Calculated properties

According to HSE06 on r2SCAN geometries, an O atom (bonded to 3 Ga; 2.72 Å from the defect) at an O vacancy (charge 0; the missing O was bonded to 1 In, 1 Ga and 1 Zn; nearest metals Zn at 1.6 Å, Ga at 1.9 Å, In at 1.9 Å, Ga at 2.6 Å and Ga at 3.0 Å) in am-InGaZnO4 (remark: such values missed their lab check; a learned potential made the glass) has a ¹⁷O QCC (C_Q) of 6.35 MHz.
According to r²SCAN, an O atom (bonded to 3 In and 1 Zn at 2.08 to 2.34 Å) in amorphous In-Zn-O with In:Zn = 2:1 (defect-free, melt-quenched sample 2) (remark: such values missed their lab check; a learned potential made the glass) has a ¹⁷O QCC (C_Q) of 2.76 MHz and a quadrupolar asymmetry of 0.60.
According to LAK on r2SCAN geometries, an O atom (bonded to 3 In at 2.06 to 2.18 Å) (the higher in coupling of 2 such) in amorphous In-Ga-Zn oxide (In:Ga:Zn = 10:1:1) (defect-free, quenched sample 1) (remark: such values missed their lab check; a learned potential made the glass) has a ¹⁷O QCC (C_Q) of 5.43 MHz.
At the r²SCAN level, an O atom (bonded to 1 In and 2 Ga at 1.84 to 2.11 Å) in amorphous In-Ga-Zn oxide (In:Ga:Zn = 1:3:2) (defect-free, quenched sample 1) (remark: such values missed their lab check; a learned potential made the glass) shows a ¹⁷O QCC (C_Q) of 5.12 MHz and a quadrupolar asymmetry of 0.41.
At the HSE06 on r2SCAN geometries level, an O atom (bonded to 3 In; to 4 In without the defect; 2.91 Å from the defect) at an O vacancy (charge +2; the missing O was bonded to 2 In and 1 Ga; nearest metals In at 2.3 Å, Ga at 2.4 Å, In at 2.4 Å, In at 2.7 Å and Ga at 3.5 Å) in amorphous In-Ga-Zn oxide (In:Ga:Zn = 2:1:1) (remark: such values missed their lab check; a learned potential made the glass; includes a lasting rearrangement of the glass) shows a ¹⁷O QCC (C_Q) of 4.25 MHz.
According to LAK on r2SCAN geometries, an O atom (bonded to 2 In and 2 Zn; 3.29 Å from the defect) at interstitial H (charge -1; as a hydroxyl; nearest metals Zn at 2.4 Å, Zn at 2.5 Å, Zn at 2.6 Å, Zn at 2.6 Å and Zn at 2.7 Å) in amorphous In-Zn-O with In:Zn = 1:3 (remark: such values missed their lab check; a learned potential made the glass; it may ionize in a larger cell; metals trap two of the electrons, and in HSE06 such forms are almost never as stable as charge +1) has a ¹⁷O QCC (C_Q) of -2.45 MHz.
At the HSE06 on r2SCAN geometries level, an O atom (bonded to 3 In; 2.18 Å from the defect) at an O vacancy (charge 0; the missing O was bonded to 2 In and 1 Zn; nearest metals In at 2.0 Å, Zn at 2.1 Å, In at 2.6 Å, In at 2.7 Å and Ga at 3.4 Å) in amorphous InGaZnO_x (In/Ga/Zn molar ratio 3/1/1) (remark: such values missed their lab check; a learned potential made the glass; it may ionize in a larger cell) shows a ¹⁷O QCC (C_Q) of 1.84 MHz.
At the LAK on r2SCAN geometries level, an O atom (bonded to 2 Ga and 2 Zn; 2.70 Å from the defect) at an O vacancy (charge +2; the missing O was bonded to 1 In, 1 Ga and 2 Zn; nearest metals Zn at 2.3 Å, Zn at 2.3 Å, Ga at 2.9 Å, Ga at 3.2 Å and In at 3.7 Å) in amorphous InGaZnO_x (In/Ga/Zn molar ratio 4/2/3) (remark: such values missed their lab check; a learned potential made the glass; includes a lasting rearrangement of the glass) shows a ¹⁷O QCC (C_Q) of 3.65 MHz.
According to r2SCAN with semicore states, an O atom (bonded to 1 In and 2 Ga at 1.83 to 2.13 Å) in amorphous InGaZnO_x (In/Ga/Zn molar ratio 1/3/6) (defect-free, melt-quenched sample 2) (remark: such values missed their lab check; a learned potential made the glass) has a ¹⁷O QCC (C_Q) of 4.60 MHz.
According to HSE06 on r2SCAN geometries, an O atom (bonded to 2 In and 2 Zn; 3.47 Å from the defect) at interstitial H (charge -1; as H on metal; nearest metals Ga at 1.6 Å, In at 2.2 Å, Zn at 3.2 Å, Zn at 3.3 Å and Zn at 3.3 Å) in amorphous InGaZnO_x (In/Ga/Zn molar ratio 3/1/2) (remark: such values missed their lab check; a learned potential made the glass; usually not the lowest form at this charge) has a ¹⁷O QCC (C_Q) of -2.44 MHz.
According to r2SCAN with semicore states, an O atom (bonded to 1 In, 1 Ga and 1 Zn at 1.87 to 2.21 Å) in amorphous InGaZnO_x (In/Ga/Zn molar ratio 1/4/1) (defect-free, melt-quenched sample 1) (remark: such values missed their lab check; a learned potential made the glass) has a ¹⁷O QCC (C_Q) of 4.66 MHz.
At the HSE06 on r2SCAN geometries level, an O atom (bonded to 4 Zn; 2.96 Å from the defect) at an O vacancy holding one H (charge +1; as H on metal; the missing O was bonded to 4 Zn; nearest metals Zn at 2.0 Å, Zn at 2.1 Å, Zn at 2.2 Å, Zn at 2.6 Å and Zn at 3.6 Å) in amorphous In-Zn-O with In:Zn = 1:5 (remark: such values missed their lab check; a learned potential made the glass; includes a lasting rearrangement of the glass; the sign means little, as η is near 1) shows a ¹⁷O QCC (C_Q) of 2.04 MHz.